Computed values

Calculations on Rb$_2$BeTiO$_4$ (#20) with HSE06 yield a theoretical E$_g$ (direct) of 5.68 eV.
With HSE06, we obtain for BaBeC3 (P4/nmm) a theoretical E$_g$ (direct) of 0.66 eV.
With HSE06, we obtain for LiGdCl$_4$ (#88) a theoretical E$_g$ (direct) of 5.82 eV.
Calculations on orthorhombic PdS2 (Pbca) with HSE06 yield a theoretical E$_g$ (direct) of 1.73 eV.